Simulation summary

r2SCAN run on Sc2NiAg in P4/mmm finished: ρ(300 K) = 21.0 μΩ cm
r2SCAN run on TiCuSi in Pnma finished: ρ(300 K) = 43.0 μΩ cm
PBEsol + spin-orbit coupling run on ZrNiAl-type LaPdSn finished: ρ(300 K) = 47.0 μΩ cm
r2SCAN run on V2WMo2 in R-3m finished: ρ(300 K) = 7.3 μΩ cm
r2SCAN run on MgNiSi2 in P21/m finished: ρ(300 K) = 13.0 μΩ cm
r2SCAN run on Mg3Ru2 in P4132 finished: ρ(300 K) = 63.0 μΩ cm
r2SCAN run on Y3Si5 in Fdd2 finished: ρ(300 K) = 77.0 μΩ cm
r2SCAN run on SrCo2Al9 in P6/mmm finished: ρ(300 K) = 12.0 μΩ cm
PBEsol + spin-orbit coupling run on Rb2Hg7 in P-3m1 finished: ρ(300 K) = 52.0 μΩ cm
PBEsol run on C15 YFe2 finished: ρ(300 K) = 26.0 μΩ cm
r2SCAN run on Ti4PdZn in P4/mmm finished: ρ(300 K) = 37.0 μΩ cm
r2SCAN run on o-MAX ScMo2AlC2 finished: ρ(300 K) = 83.0 μΩ cm
PBEsol run on CrMnIr2 in P4/mmm finished: ρ(300 K) = 14.0 μΩ cm
r2SCAN run on Ni2HfSb in P63/mmc finished: ρ(300 K) = 47.0 μΩ cm
r2SCAN run on HfZnGaAl in Pmmm finished: ρ(300 K) = 7.1 μΩ cm
r2SCAN run on niobium gallium carbide in R3m finished: ρ(300 K) = 20.0 μΩ cm
PBEsol + spin-orbit coupling run on half-Heusler MgCuBi in F-43m finished: ρ(300 K) = 18.0 μΩ cm
PBEsol + spin-orbit coupling run on Sc3IrZn3Ge2 in P-62m finished: ρ(300 K) = 51.0 μΩ cm
PBEsol + spin-orbit coupling run on ScZrBi in P4/nmm finished: ρ(300 K) = 51.0 μΩ cm
r2SCAN run on LuAlSi in Cmcm finished: ρ(300 K) = 14.0 μΩ cm
PBEsol run on EuAg2Si2 in I4/mmm finished: ρ(300 K) = 12.0 μΩ cm
PBEsol + spin-orbit coupling run on ThNi2H2 in P6/mmm finished: ρ(300 K) = 17.0 μΩ cm
r2SCAN run on ordered HfAs0.5P0.5 in P63/mmc finished: ρ(300 K) = 25.0 μΩ cm
r2SCAN run on Co2Al9 in P21/c finished: ρ(300 K) = 28.0 μΩ cm
r2SCAN run on MoCoB in Pnma finished: ρ(300 K) = 40.0 μΩ cm
r2SCAN run on η-carbide W6Ni6C finished: ρ(300 K) = 83.0 μΩ cm
PBEsol run on GdSnO in P4/nmm finished: ρ(300 K) = 26.0 μΩ cm
r2SCAN run on LaAuGe in P63mc finished: ρ(300 K) = 110.0 μΩ cm
PBEsol + spin-orbit coupling run on Ba5Al5Sn in P-6m2 finished: ρ(300 K) = 86.0 μΩ cm
PBEsol + spin-orbit coupling run on Sr3Ir4Ga4 in I-43m finished: ρ(300 K) = 120.0 μΩ cm
r2SCAN run on Hf3Se2 in I4/mmm finished: ρ(300 K) = 28.0 μΩ cm
PBEsol + spin-orbit coupling run on Ta4Nb4Ru in I4/mmm finished: ρ(300 K) = 22.0 μΩ cm